DFT results

trigonal Zr2PtSe6 (space group P-31m, #162) | r2SCAN+rVV10 | calculated band gap 0.86 eV
tetragonal CdBeSi2P4 (space group I-4, #82) | DD-r2SCANH with spin-orbit coupling | calculated band gap 2.11 eV
rhombohedral ZrPb2GeO6 (space group R3m, #160) | r²SCAN | calculated band gap 3.29 eV
orthorhombic Al4SbAs3 (space group Pmn21, #31) | DD-r2SCANH with spin-orbit coupling | calculated band gap 2.14 eV
tetragonal As2O5 | HSE | calculated band gap 3.72 eV
orthorhombic RbAsOF2 (space group P212121, #19) | HSE | calculated band gap 5.23 eV
rhombohedral ScLu2LaBa3O9 (space group R3, #146) | HSE | calculated band gap 4.73 eV
cubic Sn12Ga4K4Ge7 (space group P-43n, #218) | HSE | calculated band gap 1.09 eV
cubic MoNb3C4 (space group Pm-3m, #221) | r²SCAN | calculated band gap 0.00 eV
CsCl-type BeNi | r²SCAN | calculated band gap 0.00 eV
orthorhombic Be8GeSi2As2Se7 (space group Pmn21, #31) | HSE | calculated band gap 1.45 eV
tetragonal PbCaSrSe3 (space group I4mm, #107) | HSE | calculated band gap 1.71 eV
tetragonal Ba3KPOTe (space group I4mm, #107) | r²SCAN | calculated band gap 1.80 eV
orthorhombic NiCa2O4 (space group Pbam, #55) | r²SCAN | calculated band gap 0.80 eV
triclinic GaAl(H2S)BrCl5·H2O (space group P1, #1) | HSE | calculated band gap 5.32 eV
Cs4Al2O4(O2) (space group C2/m) | r2SCAN0 | calculated band gap 3.91 eV